Simulation summary

Compound, Symmetry, Case, Method, Result
CuGaSeTe, I212121, +0.8% biaxial strain in the (100) plane, r2SCAN, longest distance from Ga to its first shell of neighbours 2.618 Å; strain normal to the (100) plane -0.894 %
CuSn2GaO4, "C2/m, #12", +3% uniaxial strain along [001], HSE06, longest distance from Ga to its first shell of neighbours 2.107 Å; mean transverse strain -0.273 %